Simulation summary

[HSE] HgZnSe2 [P3m1]: computed Eg = 0.83 eV
[WC] ordered Sb₀.₅As₁.₅In [P6̄m2], neutral v_Sb defect, supercell of 24 atoms: D(E) averaged from about 0.4 eV below to about 0.4 eV above EF = 0.470 states/eV per atom
[WC] Si₄Ge₃C [P4̄3m]: computed Eg = 0.00 eV
[r²SCAN] TaNi₃ [Pmmn], Hf_Ta defect, 1 in every 8 substituted: D(E) averaged from about 0.4 eV below to about 0.4 eV above EF = 0.602 states/eV per atom
[GGA-PBE] GaP [R3m], Cd substituting for Ga, under +1.6% of biaxial strain in the (111) plane, 1 in 16: cell length a = 3.954 Å, lattice constant c = 9.522 Å, average bond length at the dopant site (4 nearest neighbors) = 2.536 Å, ΔV/V (per-atom volumes) = 0.522 %
[GGA-PBEsol] SrCd₂As₂ [P3̄m1], (0001) face, 14.7 Å slab: E_vac − E_VBM = 4.22 eV
[r²SCAN+rVV10] CdMgZn₂Se₂Te₂ [Cmm2], neutral Mg_Zn defect, supercell size: 32 atoms, reference: pure elements (remark: doubtful: it includes the strain energy of another functional's geometry): defect formation enthalpy ΔHf = -1.26 eV
[SevenNet-l3i5+D3(BJ) (machine-learned potential)] LaAgHf₂O₆ [Pmn2₁], neutral Oᵢ defect, supercell size: 40 atoms, reference: pure elements: defect formation enthalpy ΔHf = 1.16 eV